Simulation summary

Formula & Case & Method & Remark & Quadrupole coupling C_Q of ¹⁷O [MHz] \\
\hline
underdense amorphous InGaZnO$_{4}$ of density 5.53 g/cm³ & O atom (bonded to 1 In and 2 Ga at 1.86 to 2.17 Å), undefected host, quenched structure no. 2 & LAK on r2SCAN geometries & such values missed their lab check; a learned potential made the glass & 3.36 \\